Calculated properties

orthorhombic TiV2C [Cmcm, orthorhombic] by hybrid DFT (HSE06) => near-Fermi-level density of states (DOS, window half-width ≈ 0.2 eV) 0.463 states/eV per atom, Voigt–Reuss–Hill shear modulus 124.5 GPa, VRH-averaged elastic modulus E 318.5 GPa, Hill-averaged Poisson ratio 0.279, longitudinal sound speed in the polycrystalline material 8.261 km/s, polycrystalline shear wave velocity 4.572 km/s